Task: estimate the r²SCAN result for Cu3Gd3Sb4 (I-43d, no. 220).
Answer: magnetization allowing for noncollinear spins 0.00 T and ΔE = E(FM) − E(lowest order, noncollinear included) 9 meV per magnetic atom